Simulation summary

YNi4Ge [Cmmm] by hybrid DFT (HSE06) → density of states within about 0.4 eV of the Fermi level 0.426 states/eV per atom
HfVS2Se2 [P2/m] by r²SCAN+D3(BJ) → density of states within about 0.4 eV of the Fermi level 0.404 states/eV per atom, spin polarisation near the Fermi level 73.63 %, highest zone-centre vibration of the computed cell 314.0 cm⁻¹, largest spin moment on one atom 1.310 μB
InSb-IV [Cmcm], +2.4% uniaxial strain along [100] by hybrid DFT (HSE06) → density of states within about 0.4 eV of the Fermi level 0.311 states/eV per atom
EuSn2 [P-3m1] by HISS (remark: doubtful: it relaxed to a cell whose proportions differ from the given one's by over 8%) → density of states within about 0.4 eV of the Fermi level 0.086 states/eV per atom, spin polarisation near the Fermi level 30.87 %, largest spin moment on one atom 7.006 μB
Mg2CdPd3Zn2 [Immm] by hybrid DFT (HSE06) → density of states within about 0.4 eV of the Fermi level 0.220 states/eV per atom, highest zone-centre vibration of the computed cell 261.8 cm⁻¹, energy of mixing from Mg3Pd3Zn2 and Cd3Pd3Zn2 in the Immm structure -17.75 meV/atom
MoRuCoSi3 [Pmm2] by DFT (r2SCAN) → density of states within about 0.4 eV of the Fermi level 0.430 states/eV per atom
Ta10MoW [C2/m], -0.75% biaxial strain in the (001) plane by DFT-PBEsol → density of states within about 0.4 eV of the Fermi level 1.096 states/eV per atom, energy relative to the unstrained cell 1.690 meV/atom, mean in-plane stress, positive in tension -2.307 GPa
PtPd2 [P-3m1] by r²SCAN+SOC → density of states within about 0.4 eV of the Fermi level 1.549 states/eV per atom
La2Ni2ON3 [Fmmm] by r²SCAN+rVV10 → density of states within about 0.4 eV of the Fermi level 0.671 states/eV per atom
Ti10CdIn [C2/m], uniaxially strained by -3% along [100] by optPBE-vdW → density of states within about 0.4 eV of the Fermi level 1.401 states/eV per atom, energy relative to the unstrained cell 2.871 meV/atom, uniaxial stress, positive in tension -1.418 GPa
PbGe13 [I-4m2] by GFN1-xTB (tight binding) → density of states within about 0.4 eV of the Fermi level 0.099 states/eV per atom
MgZnIn [F-43m] by hybrid DFT (HSE06) → density of states within about 0.4 eV of the Fermi level 0.319 states/eV per atom